Relaxed structures from a DFT study of these cases:
- a Ga dangling bond (backed by two As and one O) with added S near the interface of Al2O3 on cation-terminated In0.5Ga0.5As(001)
- a Ga dangling bond (backed by two As and one O) near the interface of Al2O3 on cation-terminated In0.5Ga0.5As(001)

They can include metastable forms and reference structures, such as a clean host or a free molecule. Learned potentials proposed many of the starting structures, and made any amorphous part.

A periodic cell (Al58As48Ga28HIn28O98S, net moment 1 μB), relaxed in r2SCAN:
262
Lattice="11.849 0 0 0 11.7451 0 0.4268 0.5867 31.418" pbc="T T T"
In 6.553 5.633 0.024
In 0.47 0.113 0.078
Ga 9.114 3.142 0.103
O 7.913 10.614 0.126
Ga 2.689 3.319 0.254
In 11.437 6.624 0.285
In 6.159 0.072 0.456
Ga 2.926 9.184 0.871
Ga 8.996 9.289 0.865
As 4.4 4.761 1.508
As 7.667 1.826 1.657
As 10.275 4.72 1.662
As 7.549 7.486 1.747
As 1.697 1.678 1.827
As 1.562 7.481 1.831
As 10.569 10.79 1.898
As 4.446 10.646 2.005
In 0.07 3.231 3.128
In 5.939 3.287 3.072
Ga 9.036 0.381 3.229
Ga 3.118 6.091 3.189
Ga 8.901 6.09 3.242
In 6.019 8.979 3.291
In 0.104 9.125 3.329
Ga 3.028 0.364 3.396
As 1.71 4.648 4.634
As 7.656 10.556 4.623
As 4.484 1.814 4.713
As 10.328 1.853 4.712
As 7.539 4.645 4.686
As 4.352 7.601 4.725
As 10.315 7.581 4.674
As 1.71 10.562 4.792
In 6.054 0.258 6.13
In 0.114 6.136 6.117
Ga 8.977 9.086 6.128
In 11.91 0.325 6.162
Ga 3.06 3.229 6.155
Ga 8.941 3.246 6.18
In 5.996 6.15 6.169
Ga 3.051 9.093 6.226
As 7.607 1.746 7.631
As 1.692 1.771 7.622
As 4.405 4.682 7.635
As 10.344 4.699 7.613
As 1.669 7.613 7.634
As 7.602 7.645 7.611
As 4.442 10.568 7.632
As 10.326 10.555 7.603
Ga 3.054 0.29 9.076
Ga 8.977 0.276 9.079
In 6.009 3.216 9.103
In 11.928 3.221 9.097
Ga 3.044 6.148 9.08
Ga 8.986 6.178 9.064
In 6.01 9.091 9.114
In 11.909 9.088 9.088
As 7.631 4.711 10.534
As 1.662 10.572 10.529
As 10.345 1.727 10.56
As 4.405 1.751 10.564
As 1.667 4.72 10.552
As 4.417 7.582 10.555
As 10.336 7.609 10.575
As 7.618 10.565 10.559
Ga 2.999 9.052 11.943
In 6.051 0.318 12.022
Ga 3.027 3.245 11.986
Ga 8.995 3.243 11.989
In 6.05 6.152 12.048
Ga 8.958 9.078 12.021
In 11.93 0.262 12.058
In 11.941 6.159 12.074
As 4.39 10.512 13.333
As 1.634 1.84 13.468
As 7.642 1.83 13.484
As 10.363 4.646 13.533
As 4.422 4.667 13.475
As 7.65 7.603 13.545
As 1.665 7.666 13.537
As 10.312 10.516 13.512
Ga 3.054 0.281 14.703
Ga 8.994 0.331 14.913
Ga 3.06 6.143 14.908
In 5.976 9.132 14.862
In 5.971 3.196 14.987
Ga 9.038 6.103 15.028
In 11.916 3.229 15.113
In 11.8 8.997 15.059
As 1.602 10.719 16.184
As 4.493 1.458 16.291
As 7.472 10.735 16.276
As 4.482 7.586 16.375
As 7.654 4.575 16.509
As 1.786 4.718 16.464
As 10.354 1.627 16.59
As 10.392 7.433 16.684
Ga 2.886 9.086 17.401
Ga 8.777 9.109 17.487
Ga 3.076 2.906 17.558
In 6.408 6.466 17.762
In 0.443 0.465 18.029
Ga 8.676 2.773 17.991
O 1.53 8.017 18.146
In 6.034 12.033 18.197
In 0.517 6.181 18.283
O 7.4 8.155 18.383
O 1.663 2.11 18.557
O 7.77 1.379 18.924
O 4.312 3.338 18.93
O 2.783 10.06 19.095
O 8.746 10.163 19.125
O 3.279 6.042 19.503
O 4.371 0.685 19.62
Al 1.345 8.984 19.586
Al 4.52 4.887 19.703
Al 7.226 9.288 19.738
O 5.704 10.193 19.666
S 8.911 4.179 19.809
O 0.766 4.619 19.782
O 5.973 5.914 19.766
O 11.484 9.315 19.815
Al 1.227 2.956 20.028
O 11.695 11.719 19.972
Al 10.199 10.627 20.113
Al 4.045 10.768 20.147
Al 4.368 2.243 20.527
O 11.864 6.99 20.495
Al 7.992 1.418 20.706
O 11.6 2.439 20.812
O 6.334 2.344 20.951
Al 3.109 6.844 20.997
O 2.298 8.36 20.954
O 9.591 0.483 21.108
O 2.619 2.892 21.101
O 8.902 3.086 21.194
Al 0.527 5.542 21.241
O 7.227 8.22 21.192
O 4.651 4.096 21.326
Al 6.201 6.754 21.331
Al 11.036 8.349 21.341
O 9.621 9.558 21.431
Al 11.497 0.788 21.618
O 3.26 10.627 21.83
Al 10.558 3.288 21.934
O 7.346 11.939 21.901
Al 6.271 3.808 22.045
O 2.169 5.677 22.023
O 4.564 6.953 21.985
O 4.355 1.252 22.17
O 11.07 4.925 22.268
O 1.298 0.879 22.416
Al 3.048 4.075 22.443
O 6.883 5.452 22.358
O 9.924 7.39 22.466
Al 8.523 8.561 22.492
O 0.367 9.074 22.521
Al 2.189 9.267 22.485
Al 6.023 1.102 22.629
Al 9.021 11.491 22.793
Al 2.941 12.121 22.818
O 10.891 11.447 23.042
O 11.089 2.312 23.266
O 6.558 2.722 23.382
Al 10.323 6.043 23.502
O 1.637 3.729 23.617
O 2.903 8.093 23.641
O 4.244 4.715 23.658
O 8.563 9.977 23.669
Al 1.106 2.024 23.817
Al 3.831 6.549 23.775
O 7.628 7.689 23.823
Al 11.839 10.227 23.832
O 8.87 1.216 23.898
Al 7.31 5.991 24.04
O 1.819 10.323 24.092
O 8.979 5.165 24.204
O 6.219 0.464 24.37
O 2.853 1.292 24.361
O 11.793 6.363 24.457
Al 7.373 1.782 24.615
Al 1.211 5.096 24.737
O 5.293 6.785 24.738
Al 10.353 1.672 24.896
Al 8.195 8.938 25.095
Al 2.429 8.969 25.109
O 12.13 1.426 25.246
O 6.831 4.795 25.247
O 2.691 5.891 25.225
O 11.042 9.547 25.242
Al 5.058 4.701 25.266
O 6.368 9.534 25.378
O 9.495 7.547 25.546
Al 8.572 4.144 25.703
Al 11.432 7.767 25.721
O 10.275 3.357 25.769
Al 6.105 11.216 25.849
Al 3.732 1.475 25.899
Al 5.415 8.147 25.895
O 4.654 3.05 25.966
O 7.867 2.526 26.071
O 1.273 8.299 26.223
O 3.753 8.74 26.227
O 9.758 12.232 26.238
O 1.065 4.295 26.316
O 4.601 11.8 26.525
O 8.608 9.691 26.69
Al 10.303 10.501 26.705
Al 0.771 1.035 26.86
O 4.556 5.372 26.931
Al 2.649 5.089 27.037
O 2.425 1.487 27.127
Al 11.444 3.658 27.096
Al 9.4 6.647 27.062
O 11.163 6.561 27.062
O 6.588 7.467 27.08
O 12.11 11.166 27.074
O 8.758 5.032 27.249
O 6.977 12.047 27.189
Al 8.489 1.268 27.365
Al 2.624 8.089 27.618
Al 4.893 3.66 27.746
O 11.563 2.057 27.864
O 1.94 6.441 27.981
Al 7.639 8.832 28.036
O 3.139 3.799 28.218
Al 5.625 6.336 28.15
O 10.832 9.439 28.21
O 4.183 7.559 28.431
O 6.059 9.716 28.422
Al 5.447 12.084 28.356
O 4.947 2.076 28.453
O 8.828 2.652 28.534
O 6.301 4.611 28.477
Al 12.13 6.197 28.463
O 8.874 7.459 28.466
Al 12.22 10.403 28.635
Al 8.047 4.211 28.723
O 11.774 4.484 28.689
O 1.974 9.518 28.697
Al 3.114 1.944 28.769
O 9.269 12.032 28.795
O 3.739 11.892 29.14
Al 10.581 1.404 29.235
Al 5.212 8.574 29.441
Al 9.999 8.468 29.466
O 8.441 9.498 29.516
O 6.22 7.13 29.744
O 11.445 7.18 29.685
O 11.762 11.763 29.727
Al 3.039 10.473 29.771
Al 8.108 11.16 29.791
O 6.551 12.023 29.824
O 1.734 2.116 29.906
Al 0.662 3.527 30.03
O 8.366 4.751 30.421
O 10.913 2.67 30.57
O 4.199 9.389 30.593
H 4.136 3.233 30.691
O 1.518 4.649 31.059
O 10.469 8.825 31.177
O 2.149 10.783 31.25

A periodic cell (Al58As48Ga28HIn28O98S, charge +1), relaxed in r2SCAN:
262
Lattice="11.849 0 0 0 11.7451 0 0.4268 0.5867 31.418" pbc="T T T"
In 6.556 5.63 0.028
In 0.48 0.112 0.066
Ga 9.122 3.138 0.112
O 7.91 10.605 0.136
Ga 2.684 3.313 0.242
In 11.459 6.615 0.283
In 6.165 0.072 0.459
Ga 2.938 9.18 0.872
Ga 9.008 9.286 0.857
As 4.411 4.748 1.519
As 7.678 1.82 1.669
As 10.288 4.721 1.669
As 7.567 7.478 1.749
As 1.71 1.673 1.829
As 1.578 7.477 1.842
As 10.579 10.79 1.896
As 4.456 10.645 2.011
In 0.088 3.234 3.119
In 5.958 3.285 3.081
Ga 9.056 0.382 3.23
Ga 3.143 6.095 3.191
Ga 8.919 6.091 3.245
In 6.037 8.979 3.281
In 0.119 9.13 3.323
Ga 3.044 0.366 3.396
As 1.728 4.651 4.637
As 7.672 10.557 4.628
As 4.497 1.818 4.723
As 10.348 1.859 4.715
As 7.558 4.649 4.696
As 4.372 7.612 4.732
As 10.331 7.591 4.681
As 1.725 10.567 4.796
In 6.076 0.266 6.128
In 0.138 6.148 6.111
Ga 8.997 9.098 6.13
In 11.931 0.335 6.158
Ga 3.079 3.24 6.158
Ga 8.966 3.254 6.176
In 6.016 6.161 6.163
Ga 3.069 9.103 6.224
As 1.711 1.779 7.632
As 7.63 1.761 7.634
As 4.423 4.702 7.642
As 10.371 4.707 7.617
As 1.693 7.621 7.642
As 7.621 7.652 7.616
As 4.458 10.583 7.639
As 10.346 10.576 7.611
Ga 3.076 0.305 9.08
Ga 9.004 0.307 9.077
In 6.032 3.237 9.092
In 11.963 3.244 9.104
Ga 3.068 6.165 9.088
Ga 9.007 6.183 9.052
In 6.029 9.104 9.107
In 11.931 9.104 9.076
As 7.646 4.729 10.544
As 1.682 10.585 10.533
As 7.636 10.595 10.543
As 4.43 1.782 10.565
As 10.366 1.767 10.576
As 1.708 4.733 10.579
As 4.439 7.602 10.571
As 10.364 7.608 10.557
Ga 3.021 9.074 11.948
In 11.971 0.305 12.046
In 6.075 0.35 12.006
Ga 3.079 3.267 12.013
Ga 9.022 3.289 12.004
Ga 8.983 9.094 11.952
In 6.067 6.169 12.057
In 11.961 6.17 12.073
As 4.407 10.56 13.324
As 10.347 10.498 13.435
As 7.681 1.84 13.491
As 1.669 1.874 13.486
As 4.487 4.677 13.543
As 1.687 7.675 13.538
As 7.656 7.689 13.508
As 10.371 4.701 13.572
Ga 3.101 0.326 14.716
Ga 8.985 11.978 14.826
Ga 3.045 6.136 14.924
In 5.987 9.198 14.857
Ga 9.092 6.294 14.974
In 11.826 9.04 15.03
In 6.021 3.14 15.054
In 11.943 3.266 15.123
As 1.635 10.745 16.169
As 4.429 7.671 16.325
As 7.458 10.783 16.304
As 10.535 1.373 16.423
As 4.5 1.474 16.369
As 7.59 4.935 16.429
As 1.778 4.74 16.51
As 10.417 7.544 16.682
Ga 2.847 9.101 17.412
Ga 8.761 9.16 17.523
Ga 3.077 2.942 17.644
In 6.226 6.641 17.838
Ga 8.986 2.283 17.942
In 0.602 0.382 18.122
O 1.521 8.009 18.161
S 8.861 4.472 18.26
In 0.455 6.201 18.304
In 6.024 12.061 18.308
O 7.378 8.228 18.419
O 1.632 2.143 18.595
O 4.36 3.335 18.945
O 7.882 1.289 18.991
O 2.761 10.06 19.103
O 8.765 10.197 19.148
O 3.389 6.022 19.513
O 4.302 0.697 19.61
Al 1.344 8.951 19.621
O 5.712 10.254 19.688
O 0.727 4.642 19.762
Al 4.603 4.841 19.795
O 6.061 5.883 19.787
Al 7.243 9.336 19.806
O 11.505 9.357 19.849
O 11.674 11.789 19.993
Al 1.161 2.975 20.082
Al 10.21 10.661 20.162
Al 4.014 10.787 20.173
O 11.833 6.991 20.472
Al 4.397 2.245 20.586
Al 8.025 1.435 20.81
O 11.457 2.52 20.795
O 6.304 2.179 20.884
Al 3.133 6.81 21.005
O 2.31 8.323 20.96
O 2.622 2.948 21.088
O 9.602 0.488 21.157
O 7.215 8.23 21.219
Al 0.487 5.533 21.254
O 4.8 4.015 21.371
Al 6.228 6.725 21.377
Al 11.021 8.354 21.357
O 9.607 9.553 21.437
O 8.6 3.087 21.471
Al 11.439 0.879 21.691
O 3.211 10.616 21.821
Al 6.73 3.679 21.896
Al 10.316 3.301 21.952
O 2.151 5.662 21.991
O 4.58 6.928 22
O 7.359 11.89 21.951
O 4.327 1.194 22.178
O 10.99 4.92 22.235
O 6.963 5.43 22.346
O 1.283 0.938 22.395
Al 3.091 4.082 22.45
O 9.924 7.391 22.476
Al 8.519 8.55 22.52
O 0.366 9.053 22.531
Al 2.183 9.242 22.49
Al 6.001 1.065 22.638
Al 9.011 11.472 22.846
Al 2.897 12.101 22.841
O 10.893 11.437 23.067
O 11.041 2.294 23.227
O 6.557 2.68 23.346
Al 10.311 6.035 23.507
O 1.629 3.748 23.614
O 4.19 4.744 23.697
O 2.907 8.094 23.65
O 8.579 9.948 23.701
Al 1.092 2.057 23.816
Al 3.832 6.554 23.821
O 7.629 7.667 23.84
Al 11.838 10.215 23.843
O 8.856 1.168 23.956
Al 7.313 5.964 24.04
O 1.823 10.33 24.082
O 8.985 5.152 24.23
O 6.189 0.455 24.393
O 2.829 1.289 24.371
O 11.789 6.357 24.448
Al 7.35 1.776 24.618
Al 1.213 5.102 24.747
O 5.305 6.789 24.752
Al 10.341 1.659 24.906
Al 8.196 8.914 25.121
Al 2.434 8.977 25.118
O 12.119 1.443 25.239
O 6.832 4.767 25.246
Al 5.067 4.656 25.253
O 2.666 5.929 25.263
O 11.047 9.535 25.252
O 6.377 9.526 25.399
O 9.498 7.537 25.558
Al 8.569 4.126 25.717
Al 11.435 7.758 25.724
O 10.27 3.343 25.776
Al 3.727 1.456 25.901
Al 5.422 8.141 25.913
Al 6.099 11.205 25.867
O 4.66 3.02 25.968
O 7.858 2.51 26.083
O 1.275 8.303 26.227
O 3.758 8.746 26.234
O 1.065 4.29 26.321
O 9.772 12.223 26.27
O 4.594 11.786 26.548
O 8.616 9.677 26.711
Al 10.308 10.49 26.715
Al 0.765 1.036 26.853
O 4.565 5.349 26.921
Al 2.652 5.092 27.038
O 2.42 1.48 27.132
Al 11.444 3.653 27.098
Al 9.404 6.633 27.071
O 11.169 6.552 27.064
O 6.602 7.455 27.094
O 12.121 11.161 27.07
O 6.972 12.035 27.209
O 8.759 5.019 27.263
Al 8.486 1.253 27.373
Al 2.627 8.084 27.618
Al 4.893 3.649 27.745
O 11.57 2.056 27.874
O 1.946 6.439 27.996
Al 5.63 6.317 28.146
Al 7.652 8.816 28.054
O 3.138 3.795 28.219
O 10.843 9.437 28.222
O 4.193 7.546 28.424
O 6.076 9.698 28.447
Al 5.441 12.085 28.366
O 4.944 2.074 28.469
O 6.304 4.596 28.485
Al 12.135 6.192 28.465
O 8.889 7.445 28.482
O 8.845 2.641 28.551
Al 12.23 10.407 28.634
Al 8.049 4.198 28.734
O 11.772 4.481 28.695
O 1.979 9.513 28.703
Al 3.11 1.941 28.768
O 9.261 12.022 28.813
Al 10.565 1.41 29.233
O 3.736 11.89 29.156
Al 5.214 8.556 29.446
Al 10.014 8.461 29.475
O 8.453 9.481 29.54
O 11.453 7.171 29.693
O 11.765 11.768 29.727
O 6.215 7.107 29.755
Al 3.043 10.464 29.775
Al 8.1 11.143 29.797
O 6.545 12.015 29.838
O 1.746 2.124 29.925
Al 0.66 3.527 30.031
O 8.355 4.739 30.443
O 10.913 2.671 30.581
O 4.2 9.374 30.599
H 4.157 3.26 30.692
O 1.511 4.65 31.07
O 10.491 8.819 31.189
O 2.156 10.776 31.26

A periodic cell (Al58As48Ga28HIn28O98S, charge -1), relaxed in r2SCAN:
262
Lattice="11.849 0 0 0 11.7451 0 0.4268 0.5867 31.418" pbc="T T T"
In 0.464 0.124 0.049
In 6.55 5.615 0.03
Ga 9.121 3.132 0.104
O 7.886 10.599 0.115
Ga 2.668 3.313 0.24
In 11.455 6.599 0.272
In 6.149 0.07 0.445
Ga 8.985 9.28 0.833
Ga 2.921 9.189 0.865
As 4.391 4.746 1.518
As 7.66 1.818 1.658
As 10.271 4.718 1.667
As 7.545 7.476 1.742
As 1.683 1.674 1.824
As 1.562 7.481 1.831
As 10.553 10.787 1.878
As 4.441 10.646 2.009
In 0.059 3.223 3.132
In 5.931 3.274 3.08
Ga 9.03 0.371 3.226
Ga 3.117 6.092 3.192
Ga 8.893 6.086 3.245
In 6.011 8.97 3.287
In 0.086 9.124 3.314
Ga 3.014 0.359 3.394
As 1.698 4.647 4.636
As 7.643 10.551 4.627
As 4.466 1.808 4.719
As 10.314 1.846 4.719
As 7.526 4.642 4.69
As 4.343 7.601 4.735
As 10.302 7.584 4.675
As 1.69 10.557 4.789
In 6.038 0.254 6.138
In 0.097 6.135 6.121
Ga 8.963 9.085 6.138
In 11.893 0.315 6.172
Ga 3.044 3.227 6.164
Ga 8.922 3.24 6.185
In 5.981 6.142 6.18
Ga 3.026 9.088 6.23
As 7.589 1.743 7.643
As 1.672 1.767 7.63
As 4.385 4.679 7.649
As 10.315 4.704 7.614
As 1.646 7.608 7.645
As 7.584 7.641 7.618
As 4.416 10.567 7.634
As 10.307 10.554 7.618
Ga 3.032 0.285 9.093
Ga 8.954 0.274 9.101
In 5.989 3.214 9.123
In 11.897 3.223 9.097
Ga 3.017 6.142 9.1
Ga 8.96 6.178 9.085
In 5.981 9.086 9.119
In 11.883 9.079 9.109
As 1.641 10.563 10.54
As 4.389 1.739 10.575
As 10.317 1.742 10.566
As 1.627 4.71 10.558
As 7.597 4.72 10.557
As 4.385 7.587 10.562
As 10.308 7.605 10.599
As 7.585 10.557 10.563
Ga 2.987 3.223 11.989
Ga 8.97 3.255 12.019
Ga 2.978 9.049 11.979
Ga 8.914 9.075 12.042
In 6.027 0.301 12.056
In 11.906 0.27 12.059
In 6.004 6.163 12.079
In 11.916 6.152 12.108
As 4.372 10.501 13.375
As 1.641 1.791 13.481
As 7.606 1.834 13.488
As 4.34 4.677 13.452
As 10.254 10.555 13.484
As 10.338 4.65 13.561
As 7.582 7.634 13.573
As 1.636 7.672 13.558
Ga 3.039 11.983 14.791
Ga 8.973 0.358 14.945
In 5.887 3.207 14.951
Ga 3.024 6.138 14.958
Ga 8.966 6.123 15.032
In 5.914 9.141 14.978
In 11.752 9.061 15.023
In 11.93 3.193 15.103
As 4.49 1.472 16.328
As 1.6 10.64 16.252
As 7.424 10.813 16.33
As 7.58 4.544 16.412
As 4.462 7.52 16.448
As 1.744 4.69 16.477
As 10.407 1.595 16.562
As 10.329 7.522 16.592
Ga 2.748 8.882 17.507
Ga 8.733 9.153 17.497
Ga 3.083 2.924 17.623
In 6.482 6.417 17.813
Ga 8.926 2.993 17.963
In 0.504 0.44 18.087
In 11.972 5.899 18.218
O 1.39 7.751 18.174
In 6.101 0.454 18.319
O 7.352 8.193 18.375
O 1.658 2.135 18.602
O 7.938 1.62 18.91
O 4.369 3.314 18.948
S 9.787 4.747 19.089
O 2.737 9.872 19.107
O 8.735 10.176 19.156
O 3.568 6.069 19.52
O 4.303 0.668 19.586
Al 1.165 8.575 19.694
O 5.701 10.239 19.67
O 0.993 4.702 19.835
Al 4.691 4.814 19.784
O 6.205 5.775 19.807
Al 7.201 9.312 19.756
O 11.4 9.296 19.837
O 11.704 11.733 19.993
Al 1.249 2.997 20.088
Al 3.979 10.722 20.086
Al 10.201 10.663 20.134
Al 4.41 2.214 20.577
O 11.975 7.1 20.599
Al 8.087 1.49 20.733
O 11.555 2.515 20.775
O 6.321 2.164 20.876
Al 3.265 6.823 21.005
O 2.364 8.281 20.992
O 9.638 0.526 21.108
O 2.686 2.912 21.126
O 7.257 8.224 21.193
Al 0.631 5.59 21.279
O 4.847 4.014 21.379
Al 6.309 6.695 21.355
Al 10.993 8.409 21.412
O 8.611 3.094 21.512
O 9.602 9.657 21.515
Al 11.469 0.881 21.634
Al 10.371 3.362 21.828
O 3.214 10.625 21.789
Al 6.776 3.675 21.886
O 7.41 11.901 21.888
O 2.294 5.696 22.049
O 4.688 6.954 22.025
O 4.369 1.18 22.17
O 11.098 4.959 22.222
O 1.297 0.929 22.386
O 7.027 5.422 22.36
Al 3.175 4.075 22.451
O 9.905 7.423 22.481
Al 8.495 8.59 22.527
O 0.384 9.11 22.53
Al 2.211 9.255 22.464
Al 6.052 1.065 22.578
Al 9.037 11.458 22.781
Al 2.924 12.113 22.805
O 10.909 11.487 23.075
O 11.057 2.358 23.185
O 6.571 2.683 23.335
Al 10.365 6.042 23.459
O 1.668 3.768 23.601
O 4.242 4.753 23.708
O 2.94 8.119 23.653
O 8.556 9.976 23.722
Al 1.092 2.086 23.761
Al 3.849 6.56 23.784
O 7.617 7.684 23.848
Al 11.874 10.272 23.84
O 8.876 1.159 23.922
Al 7.395 5.965 24.022
O 1.851 10.354 24.093
O 9.051 5.18 24.232
O 2.855 1.317 24.339
O 11.815 6.392 24.436
O 6.224 12.193 24.36
Al 7.38 1.773 24.579
Al 1.234 5.115 24.724
Al 10.363 1.667 24.828
O 5.276 6.786 24.798
Al 8.192 8.934 25.125
Al 2.452 8.996 25.109
O 12.137 1.459 25.199
O 6.881 4.806 25.249
O 11.065 9.562 25.236
Al 5.108 4.73 25.258
O 2.681 5.932 25.263
O 6.374 9.537 25.419
O 9.5 7.573 25.566
Al 8.601 4.13 25.699
Al 11.446 7.783 25.705
O 10.283 3.339 25.759
Al 6.11 11.23 25.839
Al 3.743 1.5 25.862
Al 5.418 8.15 25.921
O 4.68 3.067 25.967
O 7.869 2.515 26.055
O 9.793 0.493 26.247
O 1.288 8.321 26.222
O 1.066 4.311 26.305
O 3.763 8.778 26.25
O 4.614 11.833 26.529
O 8.621 9.698 26.715
Al 10.317 10.507 26.69
Al 0.778 1.056 26.811
O 4.578 5.376 26.944
Al 2.66 5.111 27.015
O 11.181 6.574 27.048
O 2.432 1.506 27.102
Al 11.451 3.661 27.073
Al 9.417 6.647 27.058
O 6.605 7.474 27.109
O 12.137 11.182 27.055
O 6.981 12.047 27.199
Al 8.502 1.262 27.334
O 8.79 5.024 27.253
Al 2.632 8.102 27.609
Al 4.898 3.673 27.734
O 11.59 2.068 27.856
O 1.957 6.453 27.989
Al 7.664 8.826 28.049
O 3.136 3.814 28.207
Al 5.636 6.333 28.155
O 10.857 9.451 28.208
Al 5.444 12.12 28.339
Al 12.145 6.202 28.443
O 4.196 7.57 28.433
O 4.946 2.102 28.471
O 8.869 2.648 28.528
O 6.324 4.608 28.481
O 8.9 7.45 28.477
O 6.102 9.709 28.476
Al 0.389 10.428 28.614
Al 3.109 1.962 28.741
Al 8.067 4.205 28.715
O 11.772 4.493 28.676
O 1.983 9.531 28.7
O 9.258 12.031 28.795
O 3.739 11.906 29.131
Al 10.559 1.428 29.201
Al 10.03 8.47 29.459
Al 5.222 8.569 29.454
O 8.476 9.492 29.532
O 11.469 7.179 29.679
O 11.759 11.782 29.712
O 6.208 7.11 29.771
Al 3.049 10.484 29.764
Al 8.088 11.151 29.768
O 6.542 12.042 29.821
O 1.75 2.135 29.909
Al 0.659 3.535 30.006
O 8.36 4.736 30.433
O 10.914 2.676 30.564
O 4.201 9.394 30.599
H 4.145 3.259 30.696
O 1.499 4.655 31.06
O 10.484 8.806 31.185
O 2.156 10.798 31.247
